Calculated properties

- reactant complex of the gas-phase abstraction Ru(CH2CHCHCH2)(PhEt) + Br → Ru(cyclo[C(CH2CH2)CHCHCHCHCH])(CH2CHCHCH2) + HBr, doublet; PhEt: ethylbenzene: PW6B95-D3(BJ)//ωB97X-D3(BJ) (remark: not checked against measurements) enthalpy at 298 K relative to the separated reactants -123.4 kJ/mol
- MoI4···SiCl3 pre-reaction complex for gas-phase abstraction leading to MoI3 + SiCl3I, 2S + 1 = 4: PBE0-D3(BJ)//ωB97X-D3(BJ) (remark: not checked against measurements) enthalpy at 298 K relative to the separated reactants -69.9 kJ/mol
- reactant complex of the gas-phase ligand exchange Rh(CH2CHCH2)3 + Al(N(CH3)2)3 → Rh(CH2CHCH2)2(N(CH3)2) + Al(CH2CHCH2)(N(CH3)2)2, in the singlet electronic state: ωB97M-V//ωB97X-D3(BJ) (remark: not checked against measurements) enthalpy at 298 K relative to the separated reactants -36.2 kJ/mol
- an intermediate of the gas-phase ligand exchange W(CH3)Cl4 + Al(CH3)3 → W(CH3)2Cl3 + Al(CH3)2Cl, doublet, with both the old and the new bonds: ωB97M-V//ωB97X-D3(BJ) (remark: not checked against measurements; strong spin-orbit coupling is left out) enthalpy at 298 K relative to the separated reactants -85.6 kJ/mol
- gas-phase SiH2ClCH3···Al(CH3)3 adduct formed prior to ligand exchange to SiH2(CH3)2 and Al(CH3)2Cl, in the singlet electronic state: ωB97M-V//ωB97X-D3(BJ) (remark: not checked against measurements) enthalpy at 298 K relative to the separated reactants -30.4 kJ/mol
- gas-phase AlF3···BBr3 adduct formed prior to ligand exchange to AlBrF2 and BBr2F, in the singlet electronic state: r2SCAN-D4//ωB97X-D3(BJ) (remark: not checked against measurements) enthalpy at 298 K relative to the separated reactants -47.0 kJ/mol
- ZrF4···GeH3 pre-reaction complex for gas-phase abstraction leading to ZrF3 + GeH3F, spin-1/2 state: PW6B95-D3(BJ)//ωB97X-D3(BJ) (remark: not checked against measurements) enthalpy at 298 K relative to the separated reactants -14.8 kJ/mol
- the product complex of the gas-phase ligand exchange ReF6 + AlH(CH3)2 → ReHF5 + Al(CH3)2F, doublet: ωB97M-V//ωB97X-D3(BJ) (remark: not checked against measurements; strong spin-orbit coupling is left out) enthalpy at 298 K relative to the separated reactants -235.7 kJ/mol
- the reactant complex of the gas-phase protolysis HfFI3 + HF → HfF2I2 + HI, singlet: PW6B95-D3(BJ)//ωB97X-D3(BJ) (remark: not checked against measurements) enthalpy at 298 K relative to the separated reactants -27.0 kJ/mol
- the product complex of the gas-phase ligand exchange Pt(CH2CHCH2)2 + Si2H6 → PtH(CH2CHCH2) + CH2CHCH2SiH2SiH3, singlet: PW6B95-D3(BJ)//ωB97X-D3(BJ) (remark: not checked against measurements) enthalpy at 298 K relative to the separated reactants -89.2 kJ/mol
- product complex of the gas-phase ligand exchange Mo((CH3)3CN)2(N(CH3)2)2 + AlH3 → MoH((CH3)3CN)2(N(CH3)2) + AlH2(N(CH3)2), in the singlet electronic state: PW6B95-D3(BJ)//ωB97X-D3(BJ) (remark: not checked against measurements) enthalpy at 298 K relative to the separated reactants -208.9 kJ/mol
- reactant-side complex (gas-phase oxidative addition, MoI4 + CH3OH → MoH(CH3O)I4), spin multiplicity 3: PW6B95-D3(BJ)//ωB97X-D3(BJ) (remark: not checked against measurements) enthalpy at 298 K relative to the separated reactants -55.0 kJ/mol
- product complex of the gas-phase protolysis V(N(CH3)2)4 + N2H4 → V(N(CH3)2)3(NH2NH) + HN(CH3)2, spin-1/2 state: PBE0-D3(BJ)//ωB97X-D3(BJ) (remark: not checked against measurements) enthalpy at 298 K relative to the separated reactants -29.0 kJ/mol
- ScBr2Cl···HCl precursor complex on the gas-phase protolysis pathway to ScBrCl2 + HBr, in the singlet electronic state: PBE0-D3(BJ)//ωB97X-D3(BJ) (remark: not checked against measurements) enthalpy at 298 K relative to the separated reactants -59.1 kJ/mol
- an intermediate of the gas-phase oxidative addition Ir(C2H4)(acac) + CH4 → IrH(C2H4)(acac)(CH3), singlet, with both the old and the new bonds; acac: acetylacetonate: ωB97M-V//ωB97X-D3(BJ) (remark: not checked against measurements) enthalpy at 298 K relative to the separated reactants -73.9 kJ/mol
- SiBr3OH···H2O precursor complex on the gas-phase protolysis pathway to SiBr2(OH)2 + HBr, in the singlet electronic state: ωB97M-V//ωB97X-D3(BJ) (remark: not checked against measurements) enthalpy at 298 K relative to the separated reactants -31.6 kJ/mol